{"formula": "TiO2 in non-crystalline form", "case": "reaction Ti-O + H2O → Ti-OH + H-O of one molecule with one Ti-O bond, TS for attack on Ti at one typical site: 1.92 Å bond, Ti with 6 O neighbors, leaving O with 3 Ti neighbors, angles to the bond 97° and 155°", "xc": "r2SCAN+rVV10", "remark": "a learned potential made the glass; other bonds change too; the attacked bond doesn't fully break; a higher saddle may lie on the way", "Bader charge of the attacked Ti [e]": 2.32, "Bader charge of the leaving O [e]": -1.24, "Bader charge of the molecule's O [e]": -1.27, "Bader charge of the transferred H [e]": 0.62}
{"formula": "SrTiO3 in non-crystalline form", "case": "reaction Ti-O + H2O → Ti-OH + H-O of one molecule with one Ti-O bond, at one 1.76 Å bond picked for a low transition state, with the attacked Ti bonded to 5 O, and the leaving O to 1 Ti and 2 Sr at angles of 96° and 141° to the bond, before the molecule comes", "xc": "r2SCAN+rVV10", "remark": "a learned potential made the glass", "Bader charge of the attacked Ti [e]": 2.22, "Bader charge of the leaving O [e]": -1.22}